Computed values

CBr⁺ + F + 2e⁻ channel in electron ionization of gaseous CFBr; CCSD(T)//ωB97X-D3(BJ); thermochemical reaction threshold ΔE(0 K): 13.57 eV
amorphous mixed oxide of indium, gallium and zinc in the atomic proportions 4:1:1, Zn atom (bonded to 5 O; to 6 O without the defect; 3.84 Å from the defect) at an O vacancy holding one H (charge +1; as H on metal; the missing O was bonded to 4 In; nearest metals In at 2.0 Å, In at 2.3 Å, In at 2.6 Å, In at 2.6 Å and In at 3.5 Å); HSE06 on r²SCAN geometries (remark: such values missed their lab check; a learned potential made the glass); ⁶⁷Zn quadrupolar coupling constant C_Q: 15.5 MHz
Rh_6/α-Al<sub>2</sub>O<sub>3</sub>(0001) (clean surface), before reaction with the surface; GGA-PBEsol (remark: the same calculation in r2SCAN+rVV10 missed its lab check; the flat form isn't level); energy of the heaped or upright form less the flat-lying form: 0.26 eV
face-centered cubic Ir, single vacancy paired with a substitutional Sn atom, at the energy minimum of the migration path; GGA-PBEsol (remark: this method missed its lab check); relaxation volume: -0.4 Å3
clean (100) surface of MgO, N atom (bonded to 2 C and Si, and to Mg of the surface) of intact adsorbed SiMe3(NMe2), coverage = 0.71/nm2; r²SCAN ΔSCF on r²SCAN+rVV10 geometries (remark: its lab check passed, but had no case like this); N 1s binding energy (referenced to the vacuum level of the adsorbate-free surface, calibrated to one measured line): 403.74 eV
amorphous AlF<sub>3</sub> model, top Al atom (originally bonded to 5 F) carrying 3 Cl (the surface has 3 F fewer), surface unit cell of 1.39 nm²; r²SCAN+rVV10 (remark: a state may be metastable; one site of one small amorphous model); Bader charge of the Al atom: 2.55 e; combined Bader charge of the ligands: -2.42 e; outward atomic displacement of Al: 0.40 Å; shortest aluminum–surface bond length: 1.83 Å; number of unbroken bonds between the Al atom and the surface: 2
gas-phase dissociative electron attachment e⁻ + SiMe3F → SiMe3⁻ + F; PBE0-D3(BJ)//ωB97X-D3(BJ) (remark: not checked against measurements); thermochemical reaction threshold ΔE(0 K): 5.89 eV
bare TiN(100) slab, (2,4-dimethylpentadienyl)(ethylcyclopentadienyl)ruthenium adsorbed on a full inhibitor layer of bis(dimethylamino)dimethylsilane (bound by SiMe2(NMe2)2 → SiC4H12N* + C2H6N*; 1.1 per nm²), less one molecule per cell,, 1.78 nm² surface unit cell; rev-vdW-DF2//r²SCAN+rVV10 (remark: not checked against measurements; its electronic state is in doubt); adsorption energy for molecular (undissociated) adsorption, negative if favourable: -0.99 eV
beta-N<sub>4</sub>Si<sub>3</sub>, interstitial Fe atom, overall spin moment 3 μB when the defect charge is +1, 2 μB when it is 0; DD-r²SCAN + one-dimensional multiphonon theory with HSE06 coupling (remark: other routes probably dominate; such values missed their lab check badly, and real capture can be far faster); direct multiphonon electron capture cross-section at 300 K, charge state +1: 3.8e-20 cm²
Hf<sub>0.5</sub>Zr<sub>0.5</sub>O<sub>2</sub>:La (6.25 cat%) in the monoclinic P21/c phase with compensating V_O on 1.56% of sites, epitaxially strained to the (001) plane of the polar phase at +1% biaxial strain, in its own lowest-energy orientation, single Hf<sub>15</sub>Zr<sub>15</sub>La<sub>2</sub>O<sub>63</sub> SQS; GGA-PBEsol (remark: not checked against measurements); shortest axis of the pseudocubic unit cell: 5.111 Å; intermediate edge length of the pseudocubic cell: 5.252 Å; longest edge of the pseudocubic cell: 5.324 Å
fluorinated (110) face of rutile-phase SnO<sub>2</sub> carrying 9.3 fluorine atoms per square nanometer, reaction Sn* + F* + SiH4(g) → SnH* + SiH3F(g) at a top Sn atom (originally bonded to 5 O and 1 F), surface unit cell of 1.29 nm²; ωB97M-V//r²SCAN+rVV10 (remark: not checked against measurements; a state may be metastable; sensitive to the slab's thickness); ligand uptake energy (negative = exothermic): -0.77 eV
H at an interstitial site in a-InGaZnO<sub>4</sub>, 168-atom supercell, sample 3; HSE06 (relaxed in HSE06) (remark: a learned potential made the glass; not checked against measurements; the RPA puts such levels lower in energy); E<sub>CBM</sub> − ε(+1/-1) for the lowest-energy site at each q (hydride only at q = -1): -0.89 eV; defect level +1/-1 below E<sub>C</sub> (positive = below the CBM), with each charge state at its minimum-energy site: -0.48 eV
MnP-type NiSi(010) / rock-salt TiN(001) junction, lower crystal first, 5:16 ratio of surface cells, max. strain 2.4%, 3° between close-packed directions of adjacent crystals; LAK + Landauer transport (remark: the same calculation in r2SCAN missed its lab check on sharp joins of pure metals; an idealized interface; a lower structure may exist); specific resistance (resistance × area): 2.52 fΩ m²; mean electron reflectivity (incidence from the lower NiSi): 53.9 %; mean electron reflection probability, upper TiN side: 77.1 %; Landauer G/A: 0.2596 ×10¹⁵ S/m²
bixbyite O<sub>3</sub>Y<sub>2</sub>, interstitial O, charge -1, spin 1/2, about C1 symmetry, nucleus: Y with 6 O at 2.24 to 2.30 Å, 4.21 Å from the atom with the most spin; PBEsol on HSE06 geometries (remark: this charge is never the stable one); ∫(ρ↑ − ρ↓) dV over the atom's Voronoi cell: 0.005 electrons
interstitial O in amorphous In-Ga oxide (In:Ga = 1:5), at a site where it rests at charge 0 as a peroxide ion, with O bonded to Ga at 1.89 Å, In at 2.19 Å, and O bonded to Ga at 1.92 Å, Ga at 1.99 Å; HSE (remark: a learned potential made the glass; not checked against measurements, and a related check on crystals missed; a single hole may be bound too weakly; one site in one model; a lower form of another sort isn't counted); effective two-electron correlation energy (U_eff): -0.90 eV
the second transition state in the aqueous cleavage of the Si-N bond of Si(OH)3-NHSiH3 (a cluster model of silicon nitride) by water (helped by H3PO4), 3 further explicit waters, etchant at 1 mol/L, associative path; at this point: H transfer; B3LYP-D4/C-PCM; d(Si–N) for the bond to the leaving group: 2.002 Å; imaginary-mode frequency ν<sub>i</sub> (magnitude): 446 cm-1